First-principles data

At the DFT (r2SCAN) level, the (0001) surface of Li6Tc3N6HF2 [P63/mcm] (another cut) (remark: may be polar) shows a surface energy σ of 2.81 J m⁻².
At the DFT (r2SCAN) level, NaMoSi2O6 [#2] shows a computed band gap Eg of 2.39 eV.
At the r2SCAN+rVV10 level, Ba2Sr2Ag2PbBi2Te6 [#166] (remark: without spin-orbit coupling) shows a computed band gap Eg of 0.00 eV.
At the r2SCAN+rVV10 level, MgGe2Bi2 [#141] shows a computed band gap Eg of 0.00 eV.
According to DFT (r2SCAN), Fe3Co2Si2 [#115] has a ΔEf of -0.21 eV per atom.
According to r2SCAN, with HSE06's ε∞, Ni10Co7Fe6Si7O40 [#8] has a largest g33 over all crystal orientations of 7.1 mV m/N, a maximum thickness-mode coupling k_t² for longitudinal bulk acoustic waves of 0.1 %, a k²_max (thickness-shear mode) of 0.1 % and a maximum piezoelectric energy-harvesting FOM (e31,f)²/(ε_0ε_r) of 0.1 GPa.
According to r2SCAN+rVV10, BiGa2O5 [#15] has a ΔEf of -1.72 eV per atom.
At the DFT (r2SCAN) level, FeCr2TiTe6 [#162] shows a ΔEf of -0.46 eV per atom.
According to DFT (r2SCAN), Mg2InO4 [#227] has a net spin moment of 0.14 μB per atom.
At the hybrid DFT (HSE06) level, RbHg2O2 [C2/m] shows a computed minimum direct band gap of 2.08 eV and a bandgap calculated with spin–orbit coupling (SOC) of 1.94 eV.
At the r2SCAN+rVV10 level, MgScSbO5 [P42/mmc] shows a cell volume per atom of 11.9 Å³/atom.
At the r2SCAN+DMFT at 600 K level, MgV2(BO3)2 [#58] (double counting: following, bands: r2scan, kelvin: 600) shows a proportion of states on the magnetic ions at the poorer edge of the DMFT band gap, defined as 0 if the gap is absent or set by a broad band of 49 %.